Calculated properties

Li$_{2}$CdSnSe$_{4}$ (I-42m) was studied in r2SCAN+rVV10, where its compression modulus equals 37 GPa.
Mn$_{3}$C$_{2}$ (R-3c) was studied in r2SCAN, where its compression modulus equals 241 GPa.
Within r2SCAN, Cd$_{2}$AlTaO$_{6}$ (P2$_{1}$/c) is found to have a compression modulus of 212 GPa.
Within r2SCAN, NiAs2O4 (P42/mbc) is found to have a compression modulus of 74 GPa.